With SevenNet-0 (machine-learned potential), we obtain for MoTaW2 [P4/mmm] (remark: without LO-TO splitting) a maximum zone-center phonon frequency (no LO-TO splitting) of 176 1/cm.